When Fᵢ[0] in GaAl₅PAs₅ (Pm) (24-atom cell, from the pure elements) is calculated with DFT (PBE), the formation energy E_f is -2.20 eV.